- half-Heusler LiZnAs, conduction electrons: r2SCAN with spin–orbit coupling Seebeck coefficient α for a doping density of 1e+18/cm³ at room temperature -196 μV/K, Seebeck coefficient α for a doping density of 1e+19/cm³ at room temperature -81 μV/K, Seebeck coefficient α for a doping density of 1e+20/cm³ at room temperature -75 μV/K
- Hf1 In3 Se8 Y3 [R-3m, no. 166], p-type carriers: r2SCAN with spin–orbit coupling (remark: The undoped crystal's own electrons and holes change the coefficient by 10 μV/K or more up to 10¹⁸ per cm³ at 600 K and up to 10¹⁹ at 900 K, and the second set's often at heavier doping and lower temperature too. Those values hang on the gap, and on giving electrons and holes the same relaxation time. r2SCAN usually makes a gap too narrow. HSE06 gives these bands a gap of 0.60 eV) Seebeck coefficient α for a doping density of 1e+18/cm³ at room temperature 329 μV/K, Seebeck coefficient α for a doping density of 1e+19/cm³ at room temperature 149 μV/K, Seebeck coefficient α for a doping density of 1e+20/cm³ at room temperature 42 μV/K
- orthorhombic perovskite YInO3, p-type carriers: HSE06 with spin–orbit coupling Seebeck coefficient α for a doping density of 1e+18/cm³ at room temperature 535 μV/K, Seebeck coefficient α for a doping density of 1e+19/cm³ at room temperature 338 μV/K, Seebeck coefficient α for a doping density of 1e+20/cm³ at room temperature 160 μV/K, Seebeck coefficient α for a doping density of 1e+21/cm³ at room temperature 78 μV/K
- TmAuSn [F-43m], holes: r2SCAN with spin–orbit coupling (remark: The undoped crystal's own electrons and holes change the coefficient by 10 μV/K or more up to 10²⁰ per cm³ at 300 K, up to 10²⁰ at 600 K and up to 10²⁰ at 900 K, and the second set's often at heavier doping and lower temperature too. Those values, of which some even have their sign reversed, hang on the overlap, and on giving electrons and holes the same relaxation time. r2SCAN can close a real gap. In the DFT code and without spin-orbit coupling, HSE06 gives these bands a gap of 0.19 eV) Seebeck coefficient α for a doping density of 1e+18/cm³ at room temperature -35 μV/K, Seebeck coefficient α for a doping density of 1e+19/cm³ at room temperature -25 μV/K, Seebeck coefficient α for a doping density of 1e+20/cm³ at room temperature 54 μV/K, Seebeck coefficient α for a doping density of 1e+21/cm³ at room temperature 23 μV/K
- Ba1 O3 Ti1 [P21/m, no. 11], p-type carriers: HSE06 with spin–orbit coupling Seebeck coefficient α for a doping density of 1e+18/cm³ at room temperature 650 μV/K, Seebeck coefficient α for a doping density of 1e+19/cm³ at room temperature 452 μV/K, Seebeck coefficient α for a doping density of 1e+20/cm³ at room temperature 257 μV/K, Seebeck coefficient α for a doping density of 1e+21/cm³ at room temperature 96 μV/K
- Ca1 Pd1 Te1 [P63/mmc, no. 194], conduction electrons: r2SCAN with spin–orbit coupling (remark: The undoped crystal's own electrons and holes change the coefficient by 10 μV/K or more up to 10¹⁸ per cm³ at 300 K, up to 10¹⁹ at 600 K and up to 10²⁰ at 900 K, and the second set's often at heavier doping and lower temperature too. Those values, of which some even have their sign reversed, hang on the gap, and on giving electrons and holes the same relaxation time. r2SCAN usually makes a gap too narrow. HSE06 gives these bands a gap of 0.14 eV) Seebeck coefficient α for a doping density of 1e+18/cm³ at room temperature -104 μV/K, Seebeck coefficient α for a doping density of 1e+19/cm³ at room temperature -98 μV/K, Seebeck coefficient α for a doping density of 1e+20/cm³ at room temperature -107 μV/K, Seebeck coefficient α for a doping density of 1e+21/cm³ at room temperature -102 μV/K
- K4 O5 U1 [P-1, no. 2], conduction electrons: HSE06 with spin–orbit coupling (remark: The electrons are so heavy that they may hop rather than move in bands, which the calculation assumes) Seebeck coefficient α for a doping density of 1e+18/cm³ at room temperature -746 μV/K, Seebeck coefficient α for a doping density of 1e+19/cm³ at room temperature -547 μV/K, Seebeck coefficient α for a doping density of 1e+20/cm³ at room temperature -347 μV/K, Seebeck coefficient α for a doping density of 1e+21/cm³ at room temperature -136 μV/K
- BaCa(O2)2 [P-1], holes: r2SCAN with spin–orbit coupling Seebeck coefficient α for a doping density of 1e+18/cm³ at room temperature 665 μV/K, Seebeck coefficient α for a doping density of 1e+19/cm³ at room temperature 468 μV/K, Seebeck coefficient α for a doping density of 1e+20/cm³ at room temperature 278 μV/K, Seebeck coefficient α for a doping density of 1e+21/cm³ at room temperature 127 μV/K
- Cl4 K2 Pd1 [P4/mmm, no. 123], conduction electrons: HSE06 with spin–orbit coupling Seebeck coefficient α for a doping density of 1e+18/cm³ at room temperature -546 μV/K, Seebeck coefficient α for a doping density of 1e+19/cm³ at room temperature -349 μV/K, Seebeck coefficient α for a doping density of 1e+20/cm³ at room temperature -168 μV/K, Seebeck coefficient α for a doping density of 1e+21/cm³ at room temperature -50 μV/K
- In1 P1 S1 Zn1 [R3m, no. 160], p-type carriers: r2SCAN with spin–orbit coupling Seebeck coefficient α for a doping density of 1e+18/cm³ at room temperature 464 μV/K, Seebeck coefficient α for a doping density of 1e+19/cm³ at room temperature 279 μV/K, Seebeck coefficient α for a doping density of 1e+20/cm³ at room temperature 139 μV/K, Seebeck coefficient α for a doping density of 1e+21/cm³ at room temperature 39 μV/K
- Ba3 Ge2 N2 [P21/m, no. 11], conduction electrons: r2SCAN with spin–orbit coupling (remark: The undoped crystal's own electrons and holes change the coefficient by 10 μV/K or more up to 10²¹ per cm³ at 300 K, up to 10²¹ at 600 K and up to 10²¹ at 900 K, and the second set's often at heavier doping and lower temperature too. Those values hang on the overlap, and on giving electrons and holes the same relaxation time. r2SCAN can close a real gap. HSE06 gives these bands no gap) Seebeck coefficient α for a doping density of 1e+18/cm³ at room temperature -6 μV/K, Seebeck coefficient α for a doping density of 1e+19/cm³ at room temperature -6 μV/K, Seebeck coefficient α for a doping density of 1e+20/cm³ at room temperature -6 μV/K, Seebeck coefficient α for a doping density of 1e+21/cm³ at room temperature -4 μV/K
- O6 Te1 W1 [R-3, no. 148], p-type carriers: HSE06 with spin–orbit coupling Seebeck coefficient α for a doping density of 1e+18/cm³ at room temperature 735 μV/K, Seebeck coefficient α for a doping density of 1e+19/cm³ at room temperature 537 μV/K, Seebeck coefficient α for a doping density of 1e+20/cm³ at room temperature 338 μV/K, Seebeck coefficient α for a doping density of 1e+21/cm³ at room temperature 145 μV/K